First-principles data

Within r²SCAN+rVV10//rev-vdW-DF2, splitting of CH3N(C)CH2CH2N(C)CH2* into CH3N(C)CH2CH2NC* + CH2* on the mixed aluminum/cobalt-terminated CoAl(110) surface (remark: not checked against measurements; the slab's lower magnetic state isn't used) is found to have a ΔE_rxn (species adsorbed separately) of -0.69 eV.